cubic Sc4RuAl3 (space group Im-3m), spin-orbit: if heavy | r2SCAN | r2SCAN logarithmically averaged phonon energy ħω_log, with the spin-orbit coupling correction if any 17.3 meV | r2SCAN London penetration depth λL in the clean limit, including any SOC correction 98 nm | clean-limit coherence length (r2SCAN, with any SOC correction) 14 nm | relative spread of the superconducting gap over the Fermi surface (r2SCAN, with any SOC correction) 52 % | λ⟨ω²⟩ (r2SCAN, with any SOC correction) 427 meV²
CaZnGe2 (space group P-3m1), spin-orbit: if heavy | r2SCAN | r2SCAN logarithmically averaged phonon energy ħω_log, with the spin-orbit coupling correction if any 11.3 meV | r2SCAN London penetration depth λL in the clean limit, including any SOC correction 60 nm | clean-limit coherence length (r2SCAN, with any SOC correction) 3487 nm | λ⟨ω²⟩ (r2SCAN, with any SOC correction) 94 meV²